Within ωB97M-V//ωB97X-D3(BJ), the gas-phase ion-pair formation e⁻ + CoCl2(NHMe2) → CoCl(NHMe2)⁺ + Cl⁻ + e⁻ (remark: not checked against measurements) is found to have a thermochemical threshold at 0 K of 7.29 eV.
a polycrystalline fcc Ag interconnect line with a 1 nm nonconducting liner (trench twice as deep as wide, 295 K, diffuse walls, grains as long as the conductor is wide) was studied in PBEsol + a Boltzmann-Landauer line model (remark: not checked against measurements; some of the line model's inputs missed their lab checks; the grain boundaries' resistance may not be converged; the grain boundaries' resistance may depend on the cell), where its linear resistance (R per unit length) of the line in a 8 nm wide trench equals 1560 Ω/μm, its linear resistance (R per unit length) of the line in a 10 nm wide trench equals 730 Ω/μm, its linear resistance (R per unit length) of the line in a 15 nm wide trench equals 201 Ω/μm, its linear resistance (R per unit length) of the line in a 20 nm wide trench equals 84.6 Ω/μm, its linear resistance (R per unit length) of the line in a 50 nm wide trench equals 6.76 Ω/μm and its linear resistance (R per unit length) of the line in a 12 nm wide trench equals 403 Ω/μm.
The reaction O-H* + TiI4 → O-TiI3* + HI on a-SiO$_2$ with an OH site density of 4.1 sites/nm² (1.45 nm² cell) was studied in optB88-vdW//r2SCAN+rVV10 (remark: not checked against measurements; one patch of a glass that a learned potential made; the slab has a lower form), where its ΔE$_r$ for forming the adsorbed products from the non-interacting reactants equals -0.96 eV, its net reaction energy with reactants and products at infinite separation equals -0.64 eV and its energy of desorption of the volatile product equals 0.32 eV.
the aqueous species Co(NH$_3$)$_5$(H$_2$O)³⁺ (octahedral, singlet) was studied in ωB97M-V/SMD//B3LYP-D4 with no outer waters, where its orbital energy of the HOMO equals -12.414 eV, its ε$_{LUMO}$ (orbital may be diffuse) equals -0.218 eV, its Gibbs energy of solvation in a continuum solvent equals -1872.8 kJ mol⁻¹ and its dipole moment in the center-of-mass frame equals 1.96 D.
Within HSE06 ΔSCF on r2SCAN geometries, a Zn atom (with a share of the trapped electrons; neighbours O at 1.94, 1.98 and 2.13 Å; nearest metal In at 2.52 Å; 2.7 Å from the defect) at an O vacancy holding one H (charge -1; as H on metal; the missing O was bonded to 1 In, 2 Ga and 1 Zn; nearest metals Ga at 1.8 Å, In at 2.5 Å, Ga at 2.5 Å, Zn at 2.7 Å and Zn at 2.9 Å) in amorphous InGaZnO$_4$ with a low mass density of 5.53 g cm⁻³ (remark: not checked against measurements; a learned potential made the glass; it may ionize in a larger cell; metals trap two of the electrons, and in HSE06 such forms are almost never as stable as charge +1; includes a lasting rearrangement of the glass; without the cell's charged background, about 0.2 eV higher per unit of positive charge) is found to have a Zn 2p core-level shift (CLS) from the mean Zn binding energy in the pristine film of -0.60 eV.
Within r2SCAN + a wind-force scattering model, the vacancy-mediated Os self-diffusion jump in AlOs [Pm$\bar{3}$m] (3 Å jump with fractional vector 1, 0, 0) (remark: this method missed its lab check; its sign is often wrong in transition metals) is found to have an electron-wind coefficient K = Z*$_{wind}$ ρ for current along the jump (negative for a push along the electron flow) of -92 μΩ·cm.
Within r2SCAN meta-GGA, P42/nmc tetragonal HfO$_2$, Ba on 6.25% of cation sites, compensating O vacancies on 3.12% of O sites (clamped to the polar phase's (001) plane at 0% biaxial strain, in its own lowest orientation, one quasi-random Hf30Ba2O62 cell) (remark: not checked against measurements; the tetragonal cell is distorted, and is tetragonal only on average) is found to have a mean electronic dielectric constant of 4.63.
Within optB88-vdW//rev-vdW-DF2, splitting of chemisorbed CH$_3$NCH$_2$ into adsorbed CH$_2$NCH$_2$ and a hydrogen adatom on Si-terminated WSi$_2$(112) with the tetragonal structure (remark: the same calculation in rev-vdW-DF2 missed its lab check; the surface itself rearranges) is found to have an intrinsic activation energy of the surface step, from the adsorbed reactant of 0.76 eV.
Within rev-vdW-DF2, Mo(PhEt)2 adsorbed on Mo(321) (PhEt: ethylbenzene) (remark: this method missed its lab check on binding energies) is found to have a ΔG$_{ads}$ (harmonic approximation, 200 °C, 10 Pa) of -4.49 eV, a ΔG$_{ads}$ (harmonic approximation, 300 °C, 10 Pa) of -4.21 eV and a ΔG$_{ads}$ (harmonic approximation, 400 °C, 10 Pa) of -3.93 eV.
Within PBE0-D3(BJ), the gas-phase reaction GaCl3(AsH3) → GaCl3 + AsH3 (remark: this method missed its lab check) is found to have a bond dissociation enthalpy (BDE) at 298 K of 56.3 kJ mol⁻¹ and a reaction entropy at a temperature of 298 K and a pressure of 1 bar of 135 J/(mol K).
Zr$_3$O [P6$_3$22] (r2SCAN structure) was studied in r2SCAN + spin-orbit coupling + Boltzmann transport with a constant mean free path (remark: not checked against measurements), where its Δρ$_⊥$/ρ$_0$ (orbital, averaged over three axes, Bλ = 100 T·nm) equals 1.5 %, its Δρ$_⊥$/ρ$_0$ (orbital, averaged over three axes, Bλ = 1000 T·nm) equals 30 %, its longitudinal orbital magnetoresistance Δρ/ρ at Bℓ = 100 T nm, averaged over three axes equals 0.58 % and its longitudinal orbital magnetoresistance Δρ/ρ at Bℓ = 1000 T nm, averaged over three axes equals 9.6 %.
a (101)-oriented Ni$_2$Si surface [Pnma] (outer planes as cut: Ni/Ni/Ni/Si at depths of 0.0/0.1/0.4/0.7 Å, axes: 5.0 × 3.7 × 7.0 Å) was studied in r2SCAN+rVV10//rev-vdW-DF2 (remark: not checked against measurements), where its surface energy γ (at mid-range chemical potentials) equals 3.0 J m-2.
substitutional N at the O site in a-InGaZnO with In:Ga:Zn = 2:1:3 (at an O site originally bonded to Ga at 1.78 Å, Zn at 1.88 Å, Zn at 1.97 Å, Fermi level at the conduction band minimum, against ½N2 and ½O2) was studied in HISS (remark: a learned potential made the glass; not checked against measurements, and a related check on crystals missed; one site in one model), where its energy required to form the defect in charge state +1 equals 5.61 eV and its energy required to form the defect in charge state -1 equals 4.14 eV.
Within rev-vdW-DF2, SiH$_3$SiH$_2$* → SiH$_3$* + SiH$_2$* on Si-terminated NiSi$_2$(111) (remark: this method missed its lab check) is found to have an intrinsic activation energy of the surface step, from the adsorbed reactant of 0.66 eV.
Al_Hf in the TiN(111)/m-HfO$_2$(001)/TiN(111) stack (3.1 Å from the electrode's outer plane at interface 1, in the monoclinic HfO2, at a site bonded to 6 O, 6.3×10¹³ per cm²) was studied in r2SCAN meta-GGA (remark: one site in one model), where its Bader electron transfer from the defect to the electrode equals -0.20, its minimum bond length at the Al atom (Al–O bond) equals 1.85 angstrom and its net atomic charge of Al from Bader analysis equals 2.59 e.
Within transition-state theory on HSE06-D3(BJ)//r2SCAN+rVV10, the etch step (*Si)GeH2F + H2O(g) → *SiH + GeH2F(OH)(g) (H2O breaking the last Ge-Si back bond) on H-Si(111) surface with each top Si atom singly terminated (1.15 nm² cell) (remark: r2SCAN+rVV10 missed its lab check on barriers) is found to have a log10 of the reaction rate per free site in s⁻¹ from the gas phase at 1 Torr and 25 °C of -21.8, a log10 of the reaction rate per free site in s⁻¹ from the gas phase at 1 Torr and 250 °C of -11.5, a log10 of the reaction rate per free site in s⁻¹ from the gas phase at 1 Torr and 600 °C of -5.8, a decadic logarithm of the barrier-crossing rate constant in s⁻¹ from the adsorbed state at 25 °C of -16.1 and a decadic logarithm of the barrier-crossing rate constant in s⁻¹ from the adsorbed state at 250 °C of -4.3.
Within r2SCAN+rVV10 + transition-state theory with a kT/h prefactor, a Si dangling bond (backed by three Si, a centre of the Pb family) near the interface of SiO$_2$/Si(110) interface (0.9 Å into the Si from interface 1, total charge 0, reaction: Si• + H2O → Si-OH + H) (remark: one path at one site in one model; the bonds that change differ from those named; the released atom ends up bonded, not free; not checked against measurements) is found to have a zero-point-corrected log10 of the reverse reaction rate in s⁻¹ at 125 °C of 2.1 and a zero-point-corrected log10 of the reverse reaction rate in s⁻¹ at 400 °C of 6.8.
an adatom of hydrogen on the (110)-oriented copper surface (1.8 H atoms/nm², most stable site) was studied in rev-vdW-DF2, where its lowest of the three vibrational frequencies of H (host atoms fixed) equals 564 cm⁻¹, its median of the three hydrogen vibration frequencies in the rigid-lattice approximation equals 921 cm⁻¹ and its H vib. freq. (fixed host, max. of 3 modes) equals 1044 cm⁻¹.
The (F$_\text{i}$ + F$_\text{i}$) complex in wurtzite GaN [P6$_3$mc] (charge -1, spin 1/2, about Cs symmetry, nucleus: Ga with 4 N at 1.90 to 1.97 Å, 1.9 Å from the atom with the most spin, mean of 2 alike) was studied in r2SCAN on HSE06 geometries, where its integrated spin magnetization in the atom's Voronoi volume equals -0.009 electrons.
Within a mean-field microkinetic model on RPBE//rev-vdW-DF2 (worse than guessing on published processes), thermal ALD of CoAl on Al/Co-terminated CoAl(110) using CoCl$_2$ and then Al(CH$_3$)$_3$ (doses: 10 Pa for 2 s then 100 Pa for 10 s, with 5 s purges) (remark: this model missed its lab check; growth from the precursor alone may be false; no growth of CoAl, with solid C favoured; that may be false, as this functional puts deposition too far uphill) is found to have a net growth per cycle (GPC) of Al at 400 °C of 0.00 atoms/nm² and a net growth per cycle (GPC) of Co at 400 °C of 0.00 atoms/nm².
Within r2SCAN-D4//ωB97X-D3(BJ), gas-phase negative ion formation via e⁻ + IrF(NH$_2$) → Ir(NH$_2$) + F⁻ (remark: not checked against measurements; a ground state's spin is unsure) is found to have a thermochemical threshold at 0 K of 1.63 eV.
Within r2SCAN+rVV10 + harmonic transition-state theory on rescaled r2SCAN geometries and vibrations, interstitial H (H$_\text{i}$) diffusion in IrSi [Pnma] (no tunneling, in the slowest direction, along [100]) (remark: not checked against measurements) is found to have a base-10 logarithm of the diffusivity D (m²/s) at 100 °C of -13.2, a base-10 logarithm of the diffusivity D (m²/s) at 400 °C of -10.2, a base-10 logarithm of the diffusivity D (m²/s) at 800 °C of -8.8, a diffusion activation energy Q (from the slope of the Arrhenius plot at 400 °C) of 0.50 eV and a common logarithm of the diffusion frequency factor D₀ in m²/s at 400 °C of -6.5.
Within ωB97X-D3(BJ), gaseous ZnH(SiMe3) (name: hydrido(trimethylsilyl)zinc) is found to have a r(Zn-H) (center to ligand) of 1.565 angstrom, an interatomic distance d(Zn-Si) of 2.379 angstrom and a H–Zn–Si angle of 180 deg.
Within HSE06 hybrid DFT, an O atom (bonded to 2 Si at 1.61 to 1.67 Å with an angle of 139°; 3.3 Å from the defect's centre; 0.7 Å into the amorphous SiO2 from the Si/SiO2 interface at the channel's upper face) at a Si dangling bond (backed by three Si, a centre of the Pb family) (charge 0; spin moment 1 μB; 0.8 Å into the Si from the Si/SiO2 interface at the channel's upper face) in a stack of HfO2/SiO2 on Si(110) (remark: one small model of the interface) is found to have a q$_{IAO}$(O) in the ground state of -0.89 e.
The (H$_\text{i}$ + H$_\text{i}$) complex in MgO [Fm$\bar{3}$m] (charge +1, spin 1/2, about D2h symmetry, nucleus: Mg with 6 O at 2.03 to 2.14 Å, 2.03 Å from the atom with the most spin, mean of 4 alike) was studied in PBEsol on HSE06 geometries (remark: this charge is never the stable one), where its ²⁵Mg quadrupolar coupling constant C$_Q$ equals -3.31 MHz and its integrated spin magnetization in the atom's Voronoi volume equals 0.006 electrons.
the reaction RuCl(CO)2* → RuCl(CO)* + CO* on Ru/Si-terminated CsCl-type RuSi(110) was studied in rev-vdW-DF2, where its transition-state Ru–C bond length for the bond being broken equals 2.48 angstrom, its imaginary frequency of the transition state (magnitude, rigid slab) equals 108 cm⁻¹, its Bader charge on the adsorbate in the transition state (net) equals -1.12 e and its ZPE difference between transition state and initial state equals -0.03 eV.
Within r2SCAN meta-GGA, an In atom (with a share of the trapped electrons; neighbours O at 2.11, 2.16 and 2.19 Å; nearest metal In at 2.77 Å; 4.14 Å from the defect) at interstitial H (charge -1; as a hydroxyl; nearest metals In at 2.4 Å, In at 2.5 Å, In at 2.6 Å, Ga at 2.9 Å and In at 2.9 Å) in a-In-Ga-O (cation ratio In:Ga = 3:1) (remark: not checked against measurements; a learned potential made the glass; it may ionize in a larger cell; metals trap two of the electrons, and in HSE06 such forms are almost never as stable as charge +1; without the cell's charged background, about 0.2 eV higher per unit of positive charge; with the core hole its sign may differ) is found to have an initial-state In 1s core-level binding energy shift relative to the In average in the defect-free film of 0.04 eV and an initial-state contribution to the In 1s binding energy shift, referenced to the same atom with no defect present of -0.15 eV.
Within PBE0-D3(BJ) on r2SCAN+rVV10 geometries, the reaction Si-O + H2O → Si-OH + H-O of one molecule with one Si-O bond in ZrSiO$_4$ glass (at one 1.64 Å bond picked for a low transition state, with the attacked Si bonded to 4 O, and the leaving O to 1 Si and 2 Zr at angles of 100° and 137° to the bond) (remark: a learned potential made the glass; the highest of 2 saddles; the attacked bond doesn't fully break) is found to have a calculated zone-center band gap of the transition-state supercell of 6.05 eV.
Within HSE06-D3(BJ)//r2SCAN+rVV10, the reaction Sc* + F* + Al(CH3)3(g) → Sc(CH3)* + AlF(CH3)2(g) at a top Sc atom (originally bonded to 5 F) on fivefold site of ScF$_3$(100) (1.62 nm² cell) (remark: not checked against measurements; a state may be metastable) is found to have a reaction energy of the ligand's uptake of 0.88 eV.
aniline adsorbed on bare In0.5Ga0.5As(110) (coverage 0.69 per nm², intact) was studied in r2SCAN+rVV10 (remark: the alloy is an ordered stand-in), where its surface distortion energy equals 0.21 eV, its distortion energy of the adsorbate, E$_{dist}$,ads equals 0.05 eV, its interaction energy of the strained adsorbate and surface in the distortion/interaction analysis equals -1.62 eV and its nonlocal dispersion contribution to the adsorption energy equals -0.39 eV.
Hf–N bond cleavage in Hf(OH)$_3$-NH$_2$ (a cluster model of an oxidized hafnium nitride surface) by HF in aqueous solution (3 further explicit waters, etchant at 1 mol/L, a path on which the metal first binds the new group) was studied in PBE0-D3(BJ)/SMD//B3LYP-D4 (remark: this method missed its lab check; includes the metal's uptake of water; the metal may hold too few waters), where its ΔG of the reactant complex vs. separated reactants (25 °C) equals -120.8 kJ mol⁻¹, its Gibbs free energy change at 25 °C from the separated reactants to transition state 1 (Hf-F bond-forming step) equals -76.3 kJ mol⁻¹, its free energy at 25 °C of the intermediate with the bond unbroken and a new non-aqua ligand on the metal centre, relative to the isolated reactants equals -156.6 kJ mol⁻¹, its free energy of the second transition state (Hf–N bond breaking) relative to the isolated reactants at 25 °C equals -102.0 kJ mol⁻¹ and its ΔG of the product complex vs. separated reactants (25 °C) equals -148.7 kJ mol⁻¹.
Within r2SCAN+rVV10, polar orthorhombic (Pca21) HfO2 with Ce on 6.25% of the cation sites ((111) film at +1% biaxial strain, one quasi-random Hf30Ce2O64 cell, uniform polarization reversal with oxygen crossing the cation planes, through Pbcm) (remark: this method missed its lab check; real films switch at far lower fields) is found to have a theoretical intrinsic coercivity from the steepest slope of the polarization-reversal path, forward of 17.3 MV/cm and an intrinsic coercive field from the maximum slope of the switching path, backward of 17.5 MV/cm.